Task: estimate the SevenNet-0 (machine-learned potential) result for La3Au2Sn4 (#12).
Answer: min. optical phonon freq. at Γ (imag. as negative) 21.86 cm-1